{"compound": "Mg3La", "space_group": "Fm-3m", "method": "DFT (PBEsol)", "lattice constant a [Å]": 7.426, "density [g/cm³]": 3.436, "mean distance to the nearest neighbour [Å]": 3.215, "shortest distance between two atoms [Å]": 3.215, "measured": "a = 7.495 Å (cubic)"}
{"compound": "CdZnSSe", "space_group": "Cm", "system": "Tl substituting for Cd (next to 4 Se), under +1.5% of biaxial strain in the (11-20) plane (on the ordered crystal's own axes), 25% Tl", "method": "DFT-LDA", "lattice constant a [Å]": 7.008, "lattice constant b [Å]": 3.865, "lattice constant c [Å]": 13.46, "mean distance from the doped site to its 4 nearest neighbours [Å]": 2.908, "change in volume per atom [%]": -1.577}
{"compound": "AlPO₄", "space_group": "I4̄, #82", "system": "Si on the Al site, biaxial ε∥ = -1% on (001), doping level 1/8", "method": "DFT (PBEsol)", "lattice constant a [Å]": 4.986, "lattice constant c [Å]": 7.411, "mean distance from the doped site to its 4 nearest neighbours [Å]": 1.639, "change in volume per atom [%]": -0.405}
{"compound": "SnSi5C4Ge2", "space_group": "R3", "method": "r2SCAN meta-GGA", "lattice constant a [Å]": 5.938, "lattice constant c [Å]": 16.91}
{"compound": "FeMnO₂", "space_group": "I4₁/amd, #141", "method": "DFT (PBE)", "lattice constant a [Å]": 4.332, "lattice constant c [Å]": 8.933, "density [g/cm³]": 5.658, "mean distance to the nearest neighbour [Å]": 2.166, "shortest distance between two atoms [Å]": 2.166}
{"compound": "MnNiP2S6", "space_group": "C2", "method": "rev-vdW-DF2", "lattice constant a [Å]": 5.892, "lattice constant b [Å]": 10.20, "lattice constant c [Å]": 6.653, "density [g/cm³]": 3.196, "mean distance to the nearest neighbour [Å]": 2.142, "β of the conventional cell [°]": 107.1}
{"compound": "Cu₅Lu", "space_group": "F4̄3m, #216", "system": "Pt on the Cu site (6-fold site), 1-in-20 replacement", "method": "r2SCAN meta-GGA", "lattice constant a [Å]": 6.942, "mean distance from the doped site to its 6 nearest neighbours [Å]": 2.528, "change in volume per atom [%]": 1.647}
{"compound": "ordered InSe₀.₅S₀.₅", "space_group": "R3m, #160", "system": "I on the Se site, 1-in-7 replacement", "method": "PBE+D3(BJ)", "lattice constant a [Å]": 4.004, "lattice constant c [Å]": 24.61, "mean distance from the doped site to its 3 nearest neighbours [Å]": 2.974, "change in volume per atom [%]": 2.602}
{"compound": "CuPt-ordered Ga₀.₅Al₀.₅As", "system": "Te on the As site (next to 1 Al and 3 Ga), 1-in-14 replacement", "method": "DFT (PBE)", "lattice constant a [Å]": 4.102, "lattice constant c [Å]": 20.12, "mean distance from the doped site to its 4 nearest neighbours [Å]": 2.724, "change in volume per atom [%]": 2.730}
{"compound": "ordered TaW₀.₅Mo₀.₅P₂", "space_group": "Cm, #8", "system": "As on the P site (next to 2 Mo and 4 Ta), 12.5% As doping", "method": "r2SCAN meta-GGA", "lattice constant a [Å]": 8.683, "lattice constant b [Å]": 3.290, "lattice constant c [Å]": 8.659, "mean distance from the doped site to its 6 nearest neighbours [Å]": 2.547, "change in volume per atom [%]": 1.343}
{"compound": "ordered NiGe₀.₂₅Si₀.₇₅", "space_group": "Amm2, #38", "system": "Al on the Si site (6-fold site), 16.7% Al doping", "method": "r2SCAN meta-GGA", "lattice constant a [Å]": 3.296, "lattice constant b [Å]": 6.042, "lattice constant c [Å]": 9.493, "mean distance from the doped site to its 6 nearest neighbours [Å]": 2.404, "change in volume per atom [%]": 0.364}
{"compound": "InCu7O4", "space_group": "C2/m", "method": "r2SCAN meta-GGA", "lattice constant a [Å]": 6.356, "lattice constant b [Å]": 5.969, "lattice constant c [Å]": 9.086}